First-principles data

formula  space group  functional  shear modulus [GPa]  Young's modulus [GPa]
In3Ga3As2Se6  P2  r²SCAN+rVV10  20  50